Calculations on Hg₅S₄Se in Imm2 with SevenNet-0+D3(BJ) (machine-learned potential) (remark: without LO-TO splitting) yield a top optical phonon of 269 cm-1.